Simulation summary

Q: What does OFR2 give for Ag3Cu [P4/nmm]?
A: The density of states within about 0.4 eV of the Fermi level is 0.289 states/eV per atom.

Task: estimate the r2SCAN meta-GGA result for a neutral S vacancy (site 3 of 5) in trigonal Ti2Pt3S5Se5 [No. 156] (45-atom cell).
Answer: density of states within about 0.4 eV of the Fermi level 0.300 states/eV per atom

Q: What does HSE06 hybrid DFT give for a neutral La vacancy in LaPt4Zn [F-43m] (24-atom cell)?
A: The density of states within about 0.4 eV of the Fermi level is 0.519 states/eV per atom.

Task: estimate the BLYP result for a Sn dopant on a Sb site in half-Heusler MgPdSb (7.69% Sn).
Answer: density of states within about 0.4 eV of the Fermi level 0.398 states/eV per atom

Task: estimate the DFT-LDA result for rhombohedral TaS2 [No. 166].
Answer: density of states within about 0.4 eV of the Fermi level 0.433 states/eV per atom

Q: What does TPSS give for tetragonal WRhPt14 [No. 123]?
A: The density of states within about 0.4 eV of the Fermi level is 1.203 states/eV per atom.

Q: What does r²SCAN+SOC give for a Li dopant on a Mg site in tetragonal Mg2Pt9Sb [No. 123] (1 in 8)?
A: The density of states within about 0.4 eV of the Fermi level is 0.599 states/eV per atom.

Task: estimate the r2SCAN meta-GGA result for monoclinic Zr4Ir4Si3Ge [No. 6].
Answer: density of states within about 0.4 eV of the Fermi level 0.508 states/eV per atom, shear modulus (Hill average) 113.8 GPa, Young's modulus (Hill average) 289.2 GPa, energy of mixing from ZrIrGe and ZrIrSi in the Pnma structure -2.166 meV/atom, Poisson's ratio (Hill average) 0.270 and longitudinal speed of sound in a polycrystal 5.731 km/s

Task: estimate the DFT (PBEsol) result for tetragonal WFeIr2 [No. 123].
Answer: density of states within about 0.4 eV of the Fermi level 0.696 states/eV per atom

Task: estimate the HSE06 hybrid DFT result for a Zr dopant on a Ru site in L12 NbRu3 (1 in 24).
Answer: density of states within about 0.4 eV of the Fermi level 0.824 states/eV per atom

Task: estimate the HISS result for neutral antisite Ti on the Ni sublattice in cubic TiPdNiAl [No. 216] (32-atom cell).
Answer: density of states within about 0.4 eV of the Fermi level 0.383 states/eV per atom, spin polarisation near the Fermi level 4.92 %, net spin moment of the cell 9.265 μB and largest spin moment on one atom 1.553 μB

Q: What does r²SCAN+rVV10 give for a C dopant on a N site (site 3 of 4) in tetragonal HfTi5N6 [No. 123] (1 in 24)?
A: The density of states within about 0.4 eV of the Fermi level is 0.386 states/eV per atom.